First-principles data

rocksalt AsSc(001) surface (Fm-3m, #225), 16.2 Å film by SOGGA => N(E) within ~0.2 eV of E_F 0.144 states/eV per atom
AgAu2CuSn2(100) surface (Immm, #71), 6.0 Å film by r2SCAN meta-GGA (remark: doubtful) => N(E) within ~0.2 eV of E_F 0.261 states/eV per atom
CaMg2S3 (P-3m1), (10-10) surface, 9.8 Å film by HSE06 hybrid DFT => surface energy γ 1.3 J/m2
SrCa2Te3 (P-3m1) by r²SCAN+D3(BJ) => computed widest DOS gap near the Fermi level E_F 2.009 eV, computed HOMO-LUMO energy gap ΔE_HL 2.009 eV
Y2OS2 (P21/c), As substituting for S (5-fold site), 1 in 16 by GGA-PBEsol => computed widest DOS gap near the Fermi level E_F 1.378 eV, computed HOMO-LUMO energy gap ΔE_HL 0.294 eV
CGeSi8 (Cm, #8), Va_C^{×} defect, 60-atom cell, from the pure elements by GGA-PBEsol => energy of formation 0.7 eV
SZn (Cm, #8), Si_S defect (site 4 of 5), 1 in 20 by GGA-PBEsol (remark: doubtful) => substitution energy 4.2 eV
B2GeMn5 (Fmmm, #69), Va_Ge^{×} defect, 32-atom cell by PBEsol+DMFT => largest screened d-shell local moment in the paramagnetic phase 1.886 μ_B, largest instantaneous d-shell magnetic moment 2.631 μ_B
AlLiSe2 (I-42d, #122), Va_Se^{×} defect, 32-atom cell by HSE06 hybrid DFT => average outward displacement of the defect's nearest neighbors -0.021 Å, largest displacement of a host atom 0.581 Å
YCuSi (P63/mmc) by TASK => computed band gap 0.0 eV
Nb12TaTi2 (I4/m, #87) by HSE06 hybrid DFT => atomic volume 18 Å³ per atom
Al3CuRu2(100) surface (P4/nmm, #129), 8.5 Å film by HSE06 hybrid DFT => N(E) within ~0.2 eV of E_F 0.295 states/eV per atom
ordered InAs0.75Sb0.25 (P1, #1) by B3LYP (remark: doubtful: the k-mesh, or the interpolation on it, may be too coarse) => computed widest DOS gap near the Fermi level E_F 0.549 eV, computed HOMO-LUMO energy gap ΔE_HL 0.549 eV
HNa2PZn (P2_1/m, #11) by GGA-PBEsol => lowest Γ-point phonon frequency excluding acoustic modes (imaginary reported as negative) 88.87 cm-1
Cu9LiNi2 (P-3m1, #164) by WC => formation energy 0.0 eV atom⁻¹
PdS2V(11-20) surface (P-6m2, #187), 7.7 Å film by r²SCAN+SOC (remark: doubtful: it includes the strain energy of another functional's geometry) => surface energy γ 1.1 J/m2
Hf4GaGeC2 (P-6m2), Y substituting for Hf (site 2 of 2), 1 in 16 by HSE06 hybrid DFT (remark: doubtful: it includes the strain energy of another functional's geometry) => substitution energy 0.8 eV
2H-NbS2 (P6_3/mmc, #194), Rh_Nb defect, 1 in 8 by rVV10 => a 3.355 Å, cell parameter along the c axis 12.01 Å, ⟨d⟩ from the doped site to its 6 NNs 2.475 Å, change in average atomic volume -1.097 %
NbPd8 (I4/mmm) by PET-OMAD-S (machine-learned potential) => atomic volume 15 Å³ per atom
Co4Si5 (P2_1/m, #11), Ir_Co defect (site 2 of 4), 1 in 16 by SevenNet-l3i5 (machine-learned potential) => substitution energy -0.2 eV
CoTa2 (I4/mcm, #140), Cd_Ta defect, 1 in 16 by r2SCAN meta-GGA => N(E) within ~0.4 eV of E_F 0.883 states/eV per atom
AlC3Hf2Ta (R3m, #160), Va_Hf^{×} defect (site 2 of 2), 28-atom cell, from the pure elements by r²SCAN+SOC (remark: doubtful: it includes the strain energy of another functional's geometry) => energy of formation 7.5 eV
CoGe2 (I4/mcm, #140) by HSEsol => computed band gap 0.0 eV [observed: CoGe2 (phase not stated): band gap = 0 eV (metallic, no gap)]
Br6Cu2Sn (R-3, #148) by r²SCAN+D3(BJ) => atomic volume 27 Å³ per atom